Compound, Symmetry, Theory, Remark, 300 K conductivity-to-relaxation-time ratio (undoped) [×10¹⁸ per Ω m s], 600 K conductivity-to-relaxation-time ratio (undoped) [×10¹⁸ per Ω m s], 900 K conductivity-to-relaxation-time ratio (undoped) [×10¹⁸ per Ω m s]
orthorhombic AuInSnSe3 (gold indium tin selenide), "Cmcm, #63", HSE06 + SOC, -, 1.4e-05, 0.016, 0.22
Hg2Ge2As3P, C2, r²SCAN + SOC, "The undoped crystal's own electrons and holes change the coefficient by 10 μV/K or more up to 10¹⁹ per cm³ at 300 K, up to 10¹⁹ at 600 K and up to 10²⁰ at 900 K, and the second set's often at heavier doping and lower temperature too. Those values, of which some even have their sign reversed, hang on the gap, and on giving electrons and holes the same relaxation time. r2SCAN usually makes a gap too narrow. HSE06 gives these bands a gap of 0.04 eV", 0.53, 1.7, 3.2